Simulation summary

α-cristobalite SiO2(101) with 4.9 single silanols per nm², reaction O-Nb(OEt)4* + H2O → O-Nb(OH)(OEt)3* + EtOH (co-reactant's ligand exchange; following O-H* + Nb(OEt)5 → O-Nb(OEt)4* + EtOH; the grafted Nb is bonded to one O and one OH of the surface), 1.63 nm² cell | RPBE//r2SCAN+rVV10 (remark: not checked against measurements) | adsorption energy prior to reaction (negative values indicate binding): -0.33 eV | energy of the separated products relative to the separated reactants: -0.07 eV | reaction energy from separated reactants to separated products at the most favorable site found: -0.27 eV | energy change on going from infinitely separated reactants to surface-bound products, before any desorb: -0.44 eV | energy change on desorption of the product molecule (adsorbed → gas): 0.37 eV